Computed values

The reaction O-TaCl4* + H2O → O-TaCl3(OH)* + HCl (co-reactant's ligand exchange; following O-H* + TaCl5 → O-TaCl4* + HCl; the grafted Ta is bonded to two O of the surface) on monoclinic HfO₂(001) bearing 7.6 bridging OH per nm² (hydroxylated) (slab area 1.06 nm² per cell) was studied in rev-vdW-DF2//r2SCAN+rVV10 (remark: r2SCAN+rVV10 missed its lab check on barriers; a higher saddle may lie on the way; the barrier may be largely the molecule's release from another site), where its activation energy from the adsorbed state equals 1.13 eV, its transition-state energy relative to the separated reactants equals 0.05 eV and its reverse activation barrier from an intermediate equals 0.42 eV.
Within optB88-vdW//rev-vdW-DF2, the reaction IrO(MeCp)* → IrO* + (MeCp)* on Ir(100) (remark: this method puts whole depositions too far uphill; an adsorbate's ring lies on the surface, and has nearly left its metal) is found to have a surface reaction energy ΔE, each adsorbate in its own cell of -1.32 eV.
The reaction CoCp(CO)2 → Co(C5H5)(CO)* + CO* (dissociative adsorption) on bare Cu(110) (1.08 nm² cell) was studied in RPBE//r2SCAN+rVV10 (remark: r2SCAN+rVV10 missed its lab check on barriers; a higher saddle may lie on the way; a structure isn't fully relaxed), where its transition-state energy relative to the separated reactants equals 0.63 eV and its reverse activation energy equals 0.47 eV.
Within RPBE//rev-vdW-DF2, the reaction Co(CH2CHCH2)(CO)3* → Co(CH2CHCH)(CO)3* + H* on Co/Si-terminated CoSi(100) precovered with 6.4 Cl per nm² (1.56 nm² cell) (remark: the barrier may be too high, as the path starts above the reactants' lowest state; the surface itself rearranges; the layer rearranges into a higher form than its reference, and a lower one may exist; any barrier to entering the layer is left out) is found to have an apparent activation barrier, referenced to the gas-phase reactant of 2.73 eV.
Within one-shot HSE06 on r2SCAN+rVV10 orbitals and geometries, a Pca2_1 ZrO₂ (100) slab in vacuum (6 cation layers) (polar axis c, bare 1×2 supercell (51 Å²), 2 Sm_Zr and 1 V_O in the middle layers) (remark: not checked against measurements; the doped film is only metastable; includes a rearrangement of a face) is found to have a ΔE_sol for host + bixbyite Sm₂O₃ → Sm-doped host + monoclinic ZrO₂ of 0.702 eV per Sm.
A Ga atom (bonded to 4 O; 2.90 Å from the defect) at an O vacancy with one H 2.7 Å away (charge -1; as H on metal; the missing O was bonded to 1 In and 2 Zn; the metals nearest to the vacant site are Zn at 1.2 Å, Zn at 1.8 Å, In at 2.3 Å, Ga at 2.9 Å and Ga at 2.9 Å) in a-InGaZnO₄ was studied in r2SCAN (remark: such values missed their lab check; a learned potential made the glass; metals trap two of the electrons, and in HSE06 such forms are almost never as stable as charge +1), where its ⁷¹Ga quadrupole coupling C_Q (eQV_zz/h) equals 13.6 MHz and its electric field gradient asymmetry parameter equals 0.29.
Within r2SCAN, a Zn atom (bonded to 4 O; 3.80 Å from the defect) at interstitial H (charge -1; as a hydroxyl; nearest metals Zn at 2.5 Å, Zn at 2.6 Å, Zn at 2.7 Å, In at 2.9 Å and Zn at 3.2 Å) in amorphous indium-zinc oxide (1:1 In:Zn) (remark: not checked against measurements; a learned potential made the glass; it may ionize in a larger cell; metals trap two of the electrons, and in HSE06 such forms are almost never as stable as charge +1; without the cell's charged background, about 0.2 eV higher per unit of positive charge; with the core hole its sign may differ) is found to have an initial-state Zn 1s core-level binding energy shift relative to the Zn average in the defect-free film of 0.36 eV and a defect-induced initial-state shift in the Zn 1s binding energy of the same atom of 0.01 eV.
Within PBEsol, a kink in the A step (close-packed, with a square microfacet) on the (111) surface of Rh (space group Fm-3m) (unreconstructed, from the vicinal (15 13 23) surface with kinks 12.0 Å apart and terraces 8.7 Å wide) is found to have a decrease in kink formation energy upon structural relaxation of 61 meV and a number of missing neighbors within 3.20 Å per kink, in excess of those of the straight step of 1.